Calculated properties

formula; symmetry; theory; RI (long-wavelength limit); electronic part of the relative permittivity (ε_el); index of refraction n for 589 nm light; Δn (long-wavelength limit); optical anisotropy Δn (589 nm); direct absorption onset at α = 1 μm⁻¹ [eV]
Tl5I2Br3; C2/m; r2SCAN+rVV10 shifted to the HSE06 gap; 2.29; 5.22; 2.44; 0.036; 0.046; 2.73
SnSb3As; Cc, #9; r2SCAN+rVV10 shifted to the HSE06 gap; 4.60; 21.2; 5.38; 0.573; 0.965; 0.88